Computed values

HSE06-D3(BJ) on r2SCAN+rVV10 geometries gives a bilayer of GaSe-type GaInS2 (S-Ga-In-S from the bottom) on PtSe2 in AbC CbbC stacking (stacking listed bottom to top, anions in uppercase, layers strained to a common in-plane lattice constant) (remark: not checked against measurements) an electrostatic potential step (vacuum above minus below) of -381.0 mV.
r2SCAN meta-GGA gives an In atom (with a share of the trapped electrons; neighbours O at 2.16, 2.19, 2.26 and 2.38 Å; nearest metal In at 3.12 Å; 3.23 Å from the defect) at interstitial H (charge -1; as a hydroxyl; nearest metals Ga at 2.5 Å, In at 2.6 Å, Zn at 2.6 Å, Zn at 3.0 Å and In at 3.1 Å) in amorphous In-Ga-Zn-O (In:Ga:Zn = 3:2:1) (remark: not checked against measurements; a learned potential made the glass; it may ionize in a larger cell; metals trap two of the electrons, and in HSE06 such forms are almost never as stable as charge +1; includes a lasting rearrangement of the glass; without the cell's charged background, about 0.2 eV higher per unit of positive charge; with the core hole its sign may differ) an initial-state In 1s binding-energy shift (relative to its element's mean in the defect-free film) of 0.36 eV and an initial-state In 1s binding-energy shift (relative to the same atom without the defect) of 0.25 eV.
optB88-vdW//rev-vdW-DF2 predicts that the ligand dissociation step Al(C2H5)2(acac)(ad) → Al(C2H5)2(ad) + acac(ad) on the Al/Ru-terminated (110) face of RuAl (acac: acetylacetonate) (remark: this method puts whole depositions too far uphill) has a reaction energy (each species adsorbed separately) of 0.64 eV.
r2SCAN+rVV10 predicts that the etch step *TiF + *O + HF(g) + H2O(g) → *TiF-F + *O-H + H2O(g), where F is shared with Ti (HF splitting its H-F bond over TiF and O, with H2O as the proton's relay) on anatase-phase TiO2(101) after fluorination, with 5.2 nm⁻² terminal F and 5.2 nm⁻² bridging F (at a site with one Ti that starts bonded to O at 1.86, O at 1.93, O at 1.93, O at 1.96, O at 2.00 and F at 1.98 Å, 1.16 nm² cell) (remark: not checked against measurements; a barrierless path may exist; a higher saddle may lie on the way; the saddle covers only a later part of the step) has an activation barrier (from the start of the path) of 0.67 eV, a transition-state energy (relative to the separated reactants) of -0.40 eV and an overall barrier (largest rise from any state to a later one, desorption included) of 1.47 eV.
r2SCAN meta-GGA predicts that Pb-substituted GaN (P63mc, Ga-site dopant fraction 2.78%, dopant concentration 1.2×10²¹ cm⁻³) (periodic arrangement of neutral dopant atoms, cell size and shape as in the undoped r2SCAN bulk) (remark: not checked against measurements) has a mean linear lattice strain if the cell were freed of 0.537 %, a lattice strain along c if the cell were freed of 0.619 %, a lattice strain perpendicular to c if the cell were freed of 0.496 %, a linear lattice strain per dopant density of 4.40 Å³ and a calculated change in the band gap from the dopants' lattice strain alone of -0.112 eV.
r2SCAN+rVV10 gives Os_1 on Au(100) (remark: the adatom is metastable, as it's lower once it enters or rearranges the surface) a distance to the nearest Au atom (at its lowest site) of 2.59 Å, a height above the clean surface's outermost atom (at its lowest site) of 1.10 Å, a Bader charge (at its lowest site) of 0.34 e and a magnitude of its Hirshfeld spin moment (at its lowest site) of 2.64 μB.
r2SCAN+rVV10 predicts that PH3 adsorbed on α-Al2O3(1-102) fluorinated to 8.2 terminal (μ1) F and 8.2 bridging F per nm² (molecular adsorption, coverage 0.82 nm⁻²) (remark: the surface is metastable, as it has a lower form; a bond of the surface opens) has a deformation energy of the surface of 1.71 eV, a deformation energy of the adsorbate of 0.20 eV, an interaction energy of the deformed adsorbate and surface of -2.54 eV, a nonlocal dispersion term of the adsorption energy of -0.18 eV, a zero-point energy change on adsorption of 0.12 eV and a highest harmonic wavenumber of the adsorbate of 2538 cm-1.
r2SCAN+rVV10 predicts that wurtzite GaN with 16.7% Ca and 16.7% Si on the cation sublattice ((0001) film with εxx = εyy = +2% in the film plane, one Ga32Ca8Si8N48 SQS supercell, all dipoles reversed together via the layered hexagonal structure) (remark: this method missed its lab check; real films switch at far lower fields) has an intrinsic coercive field from the path's steepest slope (forward) of 36.6 MV/cm and an intrinsic coercive field from the path's steepest slope (backward) of 38.0 MV/cm.